DFT results

Q: What does WC give for rhombohedral gallium scandium aluminum oxide Ga₆ScAlO₁₂ (No. 148) (remark: doubtful: it includes the strain energy of another functional's geometry)?
A: The energy of mixing from Ga3ScO6 and Ga3AlO6 in the R-3 structure is -5.153 meV/atom.